Simulation summary

NaGaS3 [P21] by r2SCAN → effective mass of electrons 0.58 m_e